Simulation summary

r²SCAN+rVV10 run on free-standing (100) slab of polar orthorhombic (Pca21) ZrO2 with 6 cation layers, polar axis c, 1×2 cell, bare, doped with 1 Be for Zr and 1 O vacancy per 51 Å² cell, dopants in the second cation layer (remark: not checked against measurements) finished: energy of solution per Be ion, wurtzite BeO taken up, monoclinic ZrO2 given off = 1.646 eV per Be, Δ(E_vac,near − E_vac,far) on doping (faces near to and far from the dopants) = 0.24 eV